Computed values

## TiMo3Al12 (No. 8), W_Mo defect (site 1 of 3), 1 in 6
r2SCAN+SOC results
remark: doubtful: it includes the strain energy of another functional's geometry
substitution energy: 0.67 eV

## In2Ga3AlSb6 (No. 6), Sb_i⁰ defect, 24-atom cell, from the pure elements
DFT-PBEsol results
formation energy: 2.29 eV

## epsilon-iron monosilicide (No. 198), Mo_Si defect, 1 in 16
PBEsol+SOC results
remark: doubtful: the moment doesn't fit the electron count, so bands are partly filled on this k-mesh
net spin moment of the cell: 5.648 μB
largest spin moment on one atom: 1.269 μB
largest orbital moment on one atom, in size: 0.047 μB

## NaMgSO4F (No. 15)
N12 results
median energy of the optical transitions: 13.23 eV

## BaPtTe (No. 194), (11-20) surface, 4.6 Å film
DFT-r2SCAN results
ionization potential: 2.91 eV

## Ti3Cu2Al (No. 123), Ti_Al⁰ defect, 24-atom cell, from the pure elements
PET-MAD-S 1.6 (machine-learned potential) results
formation energy: 0.99 eV

## CsRbZn2P2 (No. 164), (11-20) surface, 4.1 Å film
DFT (LDA) results
electron affinity: 1.69 eV

## ScNi2Ge2 (No. 139), (100) surface, 7.7 Å film
DFT-r2SCAN results
work function: 4.44 eV

## MgPdGa (No. 189), (10-10) surface, 14.9 Å film
SOGGA results
remark: doubtful: it includes the strain energy of another functional's geometry
surface energy: 1.28 J/m2

## Ti4C2SSe (No. 187), (11-20) surface, 4.8 Å film
DFT-PBEsol results
remark: doubtful
density of states within about 0.2 eV of the Fermi level: 0.474 states/eV per atom

## La4Zn2O (No. 139), (001) surface, 14.6 Å film
DFT-r2SCAN results
computed band gap: 0.00 eV

## strontium sulfide, slab cut parallel to the (001) plane, about 15 Å thick
HSEsol results
computed band gap: 3.31 eV

## anti-CdI2-type dititanium oxide, Au_Ti defect, 12.5% Au
DFT-PBEsol results
density of states within about 0.4 eV of the Fermi level: 0.620 states/eV per atom

## Pb8S2Te5Se (No. 10)
DFT-HSE06 results
volume: 31.7 Å³/atom

## Sc6C2Bi3 (No. 139), (101) surface, 4.3 Å film
DFT-HSE06 results
computed band gap: 0.00 eV

## Zr6Cu2PN (C2/m)
DFT-PBEsol results
density of states within about 0.4 eV of the Fermi level: 0.717 states/eV per atom
shear modulus (Hill average): 57.79 GPa
Young's modulus (Hill average): 151.9 GPa
highest zone-centre vibration of the computed cell: 526.8 cm⁻¹
energy of mixing from Zr3CuN and Zr3CuP in the Cmcm structure: 12.38 meV/atom
Poisson's ratio (Hill average): 0.314